When Hf2ZrS6 in Cm (+1% uniaxial strain along [100]) is calculated with r2SCAN, the low-frequency dielectric constant is 32.
When Li$_{2}$AcBSe$_{4}$ in I$\bar{4}$2m is calculated with r2SCAN, the low-frequency dielectric constant is 11.
We ran PBEsol on SbInO3 in Pnma and found that its low-frequency dielectric constant is 28.
We ran r2SCAN on Mg$_{2}$Cd$_{3}$Se$_{5}$ in I$\bar{4}$m2 (-0.5% (001) biaxial strain) and found that its low-frequency dielectric constant is 8.